L-Mg2NF: calculated and measured properties

Lattice constant c: calculated: GGA-PBEsol 10.02 Å; HSE 10.07 Å; r²SCAN 10.04 Å | expt.: 10.042 Å (tetragonal, powder X-ray diffraction)